Computed values

Q: What does r²SCAN give for ordered Sr0.4Ca0.6Si (Cmcm, #63)?
A: The shear modulus is 38 GPa and the Young's modulus is 91 GPa.